Simulation summary

[r²SCAN] amorphous InGaZnO4, In atom (bonded to 4 O and 1 H; to 6 O without the defect; 1.91 Å from the defect) at an O vacancy with one H 4.0 Å away (charge -1; as H on metal; the missing O was bonded to 1 In, 1 Ga and 1 Zn; the metals nearest to the vacant site are Ga at 1.4 Å, In at 1.7 Å, Zn at 2.2 Å, Zn at 3.3 Å and In at 3.5 Å) (remark: such values missed their lab check, which had only other elements; a learned potential made the glass; metals trap two of the electrons, and in HSE06 such forms are almost never as stable as charge +1): C_Q (e²qQ/h) of ¹¹⁵In = 120 MHz, η_Q = 0.53
[LAK on r2SCAN geometries] amorphous In-Ga-Zn-O (In:Ga:Zn = 1:1:2), In atom (bonded to 6 O; 3.05 Å from the defect) at interstitial H (charge -1; as a hydroxyl; nearest metals Zn at 2.2 Å, In at 2.4 Å, Zn at 2.4 Å, Zn at 2.7 Å and Zn at 3.0 Å) (remark: such values missed their lab check, which had only other elements; a learned potential made the glass; it may ionize in a larger cell; metals trap two of the electrons, and in HSE06 such forms are almost never as stable as charge +1): C_Q (e²qQ/h) of ¹¹⁵In = 143 MHz
[LAK on r2SCAN geometries] amorphous In-Ga-Zn-O (In:Ga:Zn = 3:2:1), In atom (bonded to 6 O; 3.59 Å from the defect) at an O vacancy (charge 0; the missing O was bonded to 1 In, 2 Ga and 1 Zn; nearest metals Ga at 1.8 Å, In at 1.8 Å, Zn at 2.5 Å, Ga at 2.5 Å and Ga at 3.5 Å) (remark: such values missed their lab check, which had only other elements; a learned potential made the glass): C_Q (e²qQ/h) of ¹¹⁵In = 137 MHz
[HSE06 on r2SCAN geometries] amorphous indium zinc oxide with an atomic In:Zn ratio of 1:1, In atom (bonded to 6 O; 3.90 Å from the defect) at interstitial H (charge +1; as a hydroxyl; nearest metals Zn at 2.3 Å, Zn at 2.3 Å, Zn at 2.6 Å, In at 2.6 Å and In at 2.8 Å) (remark: such values missed their lab check, which had only other elements; a learned potential made the glass): C_Q (e²qQ/h) of ¹¹⁵In = -123 MHz
[HSE06 on r2SCAN geometries] amorphous In-Ga-Zn-O (In:Ga:Zn = 10:1:1), In atom (bonded to 4 O; to 5 O without the defect; 2.49 Å from the defect) at an O vacancy holding one H (charge +1; as H on metal; the missing O was bonded to 3 In and 1 Ga; nearest metals Ga at 1.8 Å, In at 2.2 Å, In at 2.5 Å, In at 2.8 Å and In at 3.6 Å) (remark: such values missed their lab check, which had only other elements; a learned potential made the glass; the structure isn't a minimum in HSE06): C_Q (e²qQ/h) of ¹¹⁵In = 258 MHz
[r²SCAN] amorphous In2O3, In atom (bonded to 5 O; 3.15 Å from the defect) at interstitial H (charge -1; as H on metal; nearest metals In at 2.1 Å, In at 2.2 Å, In at 2.4 Å, In at 2.5 Å and In at 3.2 Å) (remark: such values missed their lab check, which had only other elements; a learned potential made the glass; usually not the lowest form at this charge; includes a lasting rearrangement of the glass): C_Q (e²qQ/h) of ¹¹⁵In = 106 MHz, η_Q = 0.81
[r²SCAN] amorphous indium zinc oxide with an atomic In:Zn ratio of 5:1, In atom (bonded to 5 O; 3.27 Å from the defect) at interstitial H (charge -1; as H on metal; nearest metals In at 1.9 Å, In at 1.9 Å, In at 3.1 Å, In at 3.3 Å and Zn at 3.4 Å) (remark: such values missed their lab check, which had only other elements; a learned potential made the glass; usually not the lowest form at this charge): C_Q (e²qQ/h) of ¹¹⁵In = 196 MHz, η_Q = 0.87
[LAK on r2SCAN geometries] amorphous indium zinc oxide with an atomic In:Zn ratio of 2:1, In atom (bonded to 5 O; to 6 O without the defect; 2.24 Å from the defect) at an O vacancy with one H 3.8 Å away (charge -1; as H on metal; the missing O was bonded to 3 In and 1 Zn; the metals nearest to the vacant site are Zn at 1.8 Å, In at 1.8 Å, In at 2.2 Å, Zn at 2.9 Å and In at 3.2 Å) (remark: such values missed their lab check, which had only other elements; a learned potential made the glass; it may ionize in a larger cell; metals trap two of the electrons, and in HSE06 such forms are almost never as stable as charge +1): C_Q (e²qQ/h) of ¹¹⁵In = 256 MHz